* tetragonal Ir2CoMn (space group P4/mmm): r2SCAN highest magnetic moment on any atom 3.61 Bohr magnetons, Js 0.22 T, Fermi-level spin polarization magnitude 47 %, ferromagnetic stabilization energy relative to the lowest competing magnetic order -85 meV per magnetic atom
* Ba4BiFe5O13 (space group P63mc): r2SCAN formation energy -2.1 eV atom⁻¹
* monoclinic Nb2FeMnLaCa2BaO12 (space group Cc): HSE06 computed Eg (direct) 2.21 eV
* orthorhombic tin monosulfide (space group Pnma): HSE06 computed band-gap energy 1.2 eV [measured: band gap = 1.1 eV]
* cubic Ru2Sr2O7(110) surface (space group Fd-3m): r2SCAN specific surface energy 1.1 J/m2
* triclinic AgSr2F7 (space group P-1): r2SCAN mass density 4.17 g/cc, signed distance to the hull of all other phases (positive above) 43 meV atom⁻¹, crystal binding energy relative to isolated atoms 4.25 eV atom⁻¹
* orthorhombic Ta2N3 (space group Immm): r2SCAN net magnetization 0.0 μ_B/atom
* monoclinic WMg2Se5 (space group P2): r2SCAN+rVV10 computed Eg (direct) 1.51 eV
* hexagonal NiLuO2 (space group P63/mcm), double counting: following, bands: pbesol, kelvin: 600: PBEsol+DMFT at 600 K proportion of the DMFT states at the poorer bandgap edge belonging to one kind of magnetic ion 75 %
* cubic BiFeZr (space group F-43m): PBEsol bulk modulus K 120 GPa
* Nb2HgZn2Al2Si2 (space group Cmcm): r2SCAN mass density 7.14 g/cc, crystal binding energy relative to isolated atoms 3.93 eV atom⁻¹, DOS(EF) 0.213 per eV per atom
* trigonal AlYbLiF6 (space group P-31c): GW (G₀W₀@r2SCAN) computed band-gap energy 3.1 eV
* CoNi7 (space group P-6m2): r2SCAN bulk modulus K 219 GPa
* orthorhombic barium selenide (BaSe) (space group Cmcm): r2SCAN+rVV10 formation energy -2.2 eV atom⁻¹ [measured: BaSe (Fm-3m): formation enthalpy = -89 kcal/mol (298.15 K)]
* orthorhombic TiZr5N2 (space group Pmma): r2SCAN mass density 6.35 g/cc, signed distance to the hull of all other phases (positive above) 6 meV atom⁻¹, crystal binding energy relative to isolated atoms 6.39 eV atom⁻¹, DOS(EF) 0.50 per eV per atom
* monoclinic Sr2Ag2O3 (space group C2/m): the learned potential PET-MAD, at its own relaxed structure and not DFT's volume after relaxation with a machine learning potential 20.75 Å3/atom, E_f (MLIP energies, MLIP-relaxed geometries) -1.690 eV atom⁻¹, ΔE_MLIP vs. competing phases (all phases MLIP-relaxed) 129 meV atom⁻¹